Calculated properties

| compound | case | method | remark | result |
|---|---|---|---|---|
| Ge(100)-(2×1) with H-Ge-Ge-H surface dimers | reaction Ge-H* + SiH2Cl2 → Ge-Cl* + SiH3Cl (ligand's swap with surface hydrogen), surface cell area 1.28 nm² | transition-state theory on ωB97M-V//r²SCAN+rVV10 with a CCSD(T) cluster correction | not checked against measurements | log10 of the rate constant of crossing the barrier in s⁻¹ (from the adsorbed state, 300 °C) -1.9; log10 of the rate constant of crossing the barrier in s⁻¹ (from the adsorbed state, 400 °C) 0.2 |
| 2×1-reconstructed Si(001) with rebonded SB steps and no spectator adsorbates | reaction CH3* + H* → CH4(g) (recombinative desorption) at the two atoms of the upper terrace's last dimer (Si-CH3 and Si-H), surface cell area 4.73 nm² | transition-state theory on r²SCAN+rVV10 | this method missed its lab check on barriers; the steps were kept buckled, though a level form with spins is lower in some methods | log10 of the rate constant of crossing the barrier in s⁻¹ (400 °C) -7.2; log10 of the rate constant of crossing the barrier in s⁻¹ (600 °C) -2.5; log10 of the rate constant of crossing the barrier in s⁻¹ (800 °C) 0.5; log10 of the rate constant of crossing the barrier in s⁻¹ (1000 °C) 2.6 |
| TiN(111) terminated by a full NH layer at the next N lattice sites | reaction N-H* + ZrCl4 → N-ZrCl3* + HCl (first ligand exchange), surface cell area 0.93 nm² | transition-state theory on rev-vdW-DF2//r²SCAN+rVV10 | r2SCAN+rVV10 missed its lab check on barriers | log10 of the rate constant of crossing the barrier in s⁻¹ (from the adsorbed state, 100 °C) 8.4; log10 of the rate constant of crossing the barrier in s⁻¹ (from the adsorbed state, 200 °C) 9.3; log10 of the rate constant of crossing the barrier in s⁻¹ (from the adsorbed state, 300 °C) 10.0; log10 of the rate constant of crossing the barrier in s⁻¹ (from the adsorbed state, 400 °C) 10.5 |
| ZnCl2(100) (δ polymorph) | ligand transfer Cl* + Hacac → acac* + HCl, which hands acac to a top Zn atom (originally bonded to 4 Cl), surface unit cell of 1.82 nm² | transition-state theory on r²SCAN+rVV10 | this method missed its lab check on barriers; a lower path may exist; the products lie above the transition state | log10 of the rate constant of crossing the barrier in s⁻¹ (from the adsorbed state, 150 °C) -2.6; log10 of the rate constant of crossing the barrier in s⁻¹ (from the adsorbed state, 250 °C) 0.4; log10 of the rate constant of crossing the barrier in s⁻¹ (from the adsorbed state, 350 °C) 2.5 |
| (101) surface of α-cristobalite SiO2 with 4.9 Q³ silanols per nm² | reaction O-Ga(NMe2)2* + H2O → O-Ga(NMe2)(OH)* + HNMe2 (co-reactant's ligand exchange; following O-H* + Ga(NMe2)3 → O-Ga(NMe2)2* + HNMe2; the grafted Ga is bonded to one O and one OH of the surface), 1.63 nm² surface cell | transition-state theory on RPBE//r²SCAN+rVV10 | r2SCAN+rVV10 missed its lab check on barriers; a barrierless path may exist | log10 of the rate constant of crossing the barrier in s⁻¹ (from the adsorbed state, 100 °C) 11.6; log10 of the rate constant of crossing the barrier in s⁻¹ (from the adsorbed state, 200 °C) 11.8; log10 of the rate constant of crossing the barrier in s⁻¹ (from the adsorbed state, 300 °C) 12.0; log10 of the rate constant of crossing the barrier in s⁻¹ (from the adsorbed state, 400 °C) 12.1 |
| β-Si3N4(0001) with NH2 and NH coverages of 6.0 and 6.0 nm⁻² | etch step (*N)2(*NH)Ge(NH2) + HF(g) + H2O(g) → (*N)2(*NH)GeF + H2O(g) + NH3(g) (HF replacing NH2, with H2O as the proton's relay; Ge in place of the reacting Si atom), 1.50 nm² supercell | transition-state theory on HSE06-D3(BJ)//r²SCAN+rVV10 with a ωB97M-V cluster correction | r2SCAN+rVV10 missed its lab check on barriers | log10 of the rate constant of crossing the barrier in s⁻¹ (from the adsorbed state, 25 °C) -4.8; log10 of the rate constant of crossing the barrier in s⁻¹ (from the adsorbed state, 250 °C) 2.8; log10 of the rate constant of crossing the barrier in s⁻¹ (from the adsorbed state, 600 °C) 6.8 |
| clean Si0.75Ge0.25(001)-(2×1) strained to Si (−1.0%) | reaction Te (adatom) + Si (top layer) → Te (top layer) + Si (adatom) (an adatom's exchange into the top layer), surface cell area 2.36 nm² | transition-state theory on r²SCAN+rVV10 | not checked against measurements; a bare dimer is flat rather than buckled in some state; one random arrangement of the alloy | log10 of the rate constant of crossing the barrier in s⁻¹ (from an intermediate, 400 °C) -1.7; log10 of the rate constant of crossing the barrier in s⁻¹ (from an intermediate, 600 °C) 1.7; log10 of the rate constant of crossing the barrier in s⁻¹ (from an intermediate, 800 °C) 3.8; log10 of the rate constant of crossing the barrier in s⁻¹ (from an intermediate, 1000 °C) 5.3 |
| bare (0001) surface of hexagonal La2O3 | etch step *OH + *OH → *O + H2O(g) (H2O forming from OH and a neighbouring OH; once the site has reacted with 2 HCl), 1.20 nm² supercell | transition-state theory on RPBE//r²SCAN+rVV10 | not checked against measurements; other bonds change too; the initial surface may have a lower form | log10 of the rate constant of crossing the barrier in s⁻¹ (25 °C) -2.4; log10 of the rate constant of crossing the barrier in s⁻¹ (250 °C) 4.1; log10 of the rate constant of crossing the barrier in s⁻¹ (600 °C) 7.5 |
| otherwise H-covered AlN(0001) | reaction C2H5* → H* + C2H4(g) (β-hydride elimination; the group's β H atom goes to a surface Al atom that is two bonds from its site) at two neighbouring top atoms (Al-C2H5 and Al-H), H on three top atoms in four, 1.00 nm² cell | transition-state theory on rev-vdW-DF2//r²SCAN+rVV10 | not checked against measurements; the products lie above the transition state | log10 of the rate constant of crossing the barrier in s⁻¹ (1100 °C) 10.5; log10 of the rate constant of crossing the barrier in s⁻¹ (1350 °C) 11.0; log10 of the rate constant of crossing the barrier in s⁻¹ (1600 °C) 11.4 |
| dimer-reconstructed (100) face of Si0.5Ge0.5 with OH bound to each dimer's silicon atom and H to its germanium partner, alternating sides along the row | etch step (*Ge)(*GeH)(*Si)Si(OH) + H2O(g) + H2O(g) → (*Ge)(*Si)Si(OH)2 + *GeH2 + H2O(g) (H2O breaking the Si-Ge dimer bond, with a second H2O as the proton's relay), Si site with initial bond lengths Si–O 1.66 Å, Si–Si 2.36 Å, Si–Ge 2.40 and 2.46 Å, cleavage of the 2.46 Å bond, 1.22 nm² surface cell | transition-state theory on RPBE//r²SCAN+rVV10 | r2SCAN+rVV10 missed its lab check on barriers; a higher saddle may lie on the way; one random arrangement of the alloy | log10 of the rate constant of crossing the barrier in s⁻¹ (from the adsorbed state, 25 °C) -9.9; log10 of the rate constant of crossing the barrier in s⁻¹ (from the adsorbed state, 250 °C) -1.1; log10 of the rate constant of crossing the barrier in s⁻¹ (from the adsorbed state, 600 °C) 3.6 |
| clean Co(0001) | reaction NMe2* → MeN=CH2* + H* (ligand's decomposition on a metal; following HNMe2 → NMe2* + H), surface cell area 0.84 nm² | transition-state theory on rev-vdW-DF2//r²SCAN+rVV10 | - | log10 of the rate constant of crossing the barrier in s⁻¹ (100 °C) 4.8; log10 of the rate constant of crossing the barrier in s⁻¹ (200 °C) 6.6; log10 of the rate constant of crossing the barrier in s⁻¹ (300 °C) 7.7; log10 of the rate constant of crossing the barrier in s⁻¹ (400 °C) 8.5 |
| GaN (10-10) surface, otherwise clean | reaction C2H5* + H* → C2H6(g) (recombinative desorption) at two top atoms that face each other across a trough (Ga-C2H5 and N-H), surface cell area 1.32 nm² | transition-state theory on r²SCAN+rVV10 | this method missed its lab check on barriers | log10 of the rate constant of crossing the barrier in s⁻¹ (from the start of the path, 700 °C) 5.9; log10 of the rate constant of crossing the barrier in s⁻¹ (from the start of the path, 900 °C) 7.1; log10 of the rate constant of crossing the barrier in s⁻¹ (from the start of the path, 1100 °C) 8.0 |